Calculated properties

* amorphous Nb2O5 network, one H2O molecule: PBE0-D3(BJ) on r²SCAN+rVV10 geometries (remark: not checked against measurements; a learned potential made the glass; for the intact gas, which may also react with the glass; in some cells one of the path's saddles is unconfirmed, so the barrier may be too low, or a lower path may be missing, or what the saddle joins is unconfirmed, or the barrier is only a lower bound for its path, or counted from a lower form of the glass, or the energy may include a settling of the glass) migration barrier from the lowest-energy site to the highest saddle point on the most favorable path through the glass, median across 5 simulation cells 1.49 eV
* RuO2 (space group P4_2/mnm, #136), rutile-type, pulled along [001] with all other stress components at zero: PBEsol (remark: the same calculation in r2SCAN missed its lab check; in r2SCAN an instability sets in before the peak) ideal tensile strength (first maximum of the true stress) 58.5 GPa
* amorphous Al3O3N, reaction Al-N + NH3 → Al-NH2 + H-N of one molecule with one Al-N bond, at one 1.91 Å bond picked as typical, with the attacked Al bonded to 1 O and 3 N, and the leaving N to 4 Al at angles of 87°, 113° and 114° to the bond, before the molecule comes: r²SCAN+rVV10 (remark: a learned potential made the glass) net Bader charge of the aluminum atom under attack 2.43 e, q_Bader(leaving N) -2.39 e
* amorphous In-Ga-Zn oxide (In:Ga:Zn = 5:1:3), O atom (bonded to 2 In and 1 Zn; 3.02 Å from the defect) at interstitial H (charge +1; as a hydroxyl; nearest metals Zn at 2.3 Å, Zn at 2.4 Å, Zn at 2.6 Å, In at 2.8 Å and Zn at 3.0 Å): HSE06 on r²SCAN geometries (remark: such values missed their lab check; a learned potential made the glass) ¹⁷O quadrupolar coupling constant C_Q 4.67 MHz